Simulation summary

The (11-20) surface of Hf4SbAsP2 (space group P-6m2) (3.7 Å film) was studied in DFT (PBEsol), where its density of states within about 0.2 eV of the Fermi energy equals 0.532 states/eV per atom. The (110) facet of tetragonal YSi2 (8.3 Å thick) was studied in rev-vdW-DF2, where its density of states within about 0.2 eV of the Fermi energy equals 0.432 states/eV per atom. The (001) facet of Si6 Ta1 V2 (space group #21) (19.2 Å thick) was studied in r²SCAN+SOC, where its density of states within about 0.2 eV of the Fermi energy equals 0.493 states/eV per atom. Within optB88-vdW, the (110) facet of Ba4 Mg5 Y1 (space group #123) (8.7 Å thick) is found to have a density of states within about 0.2 eV of the Fermi energy of 1.065 states/eV per atom. Within DFT (LDA), the (11-20) surface of PtSeTe (space group P3m1) (3.9 Å film) is found to have a density of states within about 0.2 eV of the Fermi energy of 0.237 states/eV per atom. Within r²SCAN+D3(BJ), the (10-10) facet of Cu3 Ir1 (space group #194) (13.4 Å thick) is found to have a density of states within about 0.2 eV of the Fermi energy of 0.918 states/eV per atom. Heusler HfNi2Al (space group #225) was studied in DFT (r2SCAN), where its density of states within about 0.2 eV of the Fermi energy equals 0.672 states/eV per atom and its average Fermi velocity equals 3.967 10⁵ m/s. The (010) facet of In1 Pt5 (space group #65) (17.9 Å thick) was studied in DFT (PBEsol), where its density of states within about 0.2 eV of the Fermi energy equals 0.932 states/eV per atom.